Simulation summary

Q: What does DFT (PBEsol) give for TaNO in I41md (+1.5% biaxial strain in the (001) plane, other dimensions held)?
A: The E_strained − E_unstrained is 10.68 meV/atom and the average in-plane normal stress (+ tensile, − compressive) is 8.477 GPa.

Q: What does r2SCAN+D3(BJ) give for HgZn4STe4 in R3m (+1% uniaxial strain along [1-100], other dimensions held)?
A: The E_strained − E_unstrained is 0.713 meV/atom and the uniaxial stress (tension positive) is 0.820 GPa.